{"compound": "α-TiBr₃", "system": "two-dimensional crystal, 1-layer-thick film", "method": "PBE+D3(BJ)", "mean distance to the nearest neighbour [Å]": 2.574, "height between the outermost atoms [Å]": 3.027, "lattice constant a [Å]": 6.312}
{"compound": "bct Sn(001) surface", "space_group": "I4/mmm, no. 139", "system": "10.5 Å thick film", "method": "PBE+SOC", "remark": "doubtful", "density of states within about 0.2 eV of the Fermi level [states/eV per atom]": 0.590}